First-principles data

DFT-LDA predicts that neutral V_Se in a sheet of GeSb2SeTe3 (supercell size: 28 atoms) (remark: doubtful) has an ionization energy of 4.44 eV.
HSE06@PBE predicts that the (110) surface plane of orthorhombic tridymite (SiO2) (No. 20) (13.1 Å thick) has an ionization energy of 7.82 eV. When SiO2 (amorphous) is measured, the ionisation energy is 9.4 eV.
DFT (PBEsol) predicts that a (11-20)-oriented BeCdZnSe3 surface (No. 156) (5.9 Å thick) has an ionization energy of 5.81 eV.
PBEsol+D3(BJ) predicts that a sheet of SiSSe (P3m1) (2 layers) (remark: doubtful) has an ionization energy of 6.01 eV.
HSE06 hybrid DFT predicts that a (100)-oriented ZrTiO4 surface (No. 31) (7.8 Å thick) has an ionization energy of 8.40 eV.
WC predicts that the (110) surface of tetragonal BaO2 (I4/mmm) (16.0 Å film) has an ionization energy of 3.18 eV.
DFT (PBEsol) predicts that a neutral Al-on-Ga antisite (next to 1 Al and 3 Se) in a sheet of Al5Ga3Te4Se4 (32-atom cell) has an ionization energy of 5.15 eV.
DFT-LDA predicts that a (11-20)-oriented SnSi3 surface (No. 160) (8.1 Å layer with hydrogen surface passivation) has an ionization energy of 4.82 eV.
DFT (PBE) predicts that the (0001) surface of alpha-quartz GeO2 (P3221) (7.6 Å film) has an ionization energy of 8.26 eV.
HSE06@PBE gives a (001)-oriented anatase-type ZrO2 surface (13.5 Å thick) an ionization energy of 7.14 eV.
HSE06+D3(BJ) gives a 2D sheet of InS an ionization energy of 6.86 eV.
PBE+D3(BJ) gives a (11-20)-oriented InAlPAs surface (No. 160) (12.4 Å thick) an ionization energy of 5.11 eV.